Calculated properties

We ran r²SCAN on V3Pd on N-terminated diamond(110) and found that its interface energy is 4.50 J/m2. We ran r²SCAN on AlGaN2(10-10) covered by VNi3 and found that its interface energy is 1.94 J/m2. We ran r²SCAN on GaN(000-1) covered by PdTe and found that its interface energy is 1.48 J/m2. When InAlAs2(001) covered by HfNi2Si2 is calculated with r²SCAN, the interface energy is 0.87 J/m2. When YSe on BAs(001) is calculated with r²SCAN, the interface energy is 0.06 J/m2. When InGaP2(110) covered by LaGe is calculated with r²SCAN, the interface energy is -0.16 J/m2. When Ti2N on AlGaN2(10-10) is calculated with r²SCAN, the interface energy is -1.39 J/m2. We ran r²SCAN on Si(100) covered by Ni2Si, with Zr segregated at the interface and found that its interface energy is 0.96 J/m2. We ran r²SCAN on Ga on diamond(001) and found that its interface energy is 3.83 J/m2. We ran r²SCAN on Si(111) covered by ScPd and found that its interface energy is 0.07 J/m2. When 4H-SiC(0001) covered by YB12 is calculated with r²SCAN, the interface energy is 1.54 J/m2. We ran r²SCAN on Ge(100) covered by PtZn and found that its interface energy is 0.80 J/m2. We ran r²SCAN on the Ag–Ni bimetal interface and found that its interfacial energy is 0.828 J/m2 and its ideal work of separation is 2.211 J/m2. We ran r²SCAN on AlN(0001) covered by LaRu2 and found that its interface energy is 1.06 J/m2. We ran r²SCAN on GaAs(100) covered by AuAl2 and found that its interface energy is 0.90 J/m2. We ran r²SCAN on Ga on BP(110) and found that its interface energy is 1.34 J/m2. We ran r²SCAN on Si(111) covered by V3Si, with Au segregated at the interface and found that its interface energy is 0.65 J/m2. When InGaP2(110) covered by VPd2 is calculated with r²SCAN, the interface energy is -0.13 J/m2. When InP(110) covered by Nb5Te4 is calculated with r²SCAN, the interface energy is 0.54 J/m2. When 6H-SiC(0001) covered by ZrRh3 is calculated with r²SCAN, the interface energy is 1.04 J/m2. When CoSi2 on CdS(0001) is calculated with r²SCAN, the interface energy is 1.51 J/m2. When c-BN(001) covered by NiAs2 is calculated with r²SCAN, the interface energy is 4.74 J/m2. When AlGaN2(000-1) covered by ZrGe2 is calculated with r²SCAN, the interface energy is 1.10 J/m2. We ran r²SCAN on GaAs(110) covered by ScAg and found that its interface energy is -0.94 J/m2. We ran r²SCAN on 6H-SiC(0001) covered by Ir2P and found that its interface energy is 1.10 J/m2. We ran r²SCAN on ScNi2 on GaN(0001) and found that its interface energy is 0.25 J/m2. When Si(110) covered by Mo3Si, with Ca segregated at the interface is calculated with r²SCAN, the interface energy is 0.98 J/m2. When ZnSe(001) covered by ScNi is calculated with r²SCAN, the interface energy is -0.80 J/m2. We ran r²SCAN on Sb on AlGaAs2(001) and found that its interface energy is 0.70 J/m2. We ran r²SCAN on AlN(10-10) covered by ZrRh3 and found that its interface energy is 1.99 J/m2. We ran r²SCAN on ZnO(0001) covered by CrSi and found that its interface energy is 0.87 J/m2. When AlGaN2(10-10) covered by HfSn is calculated with r²SCAN, the interface energy is 0.37 J/m2.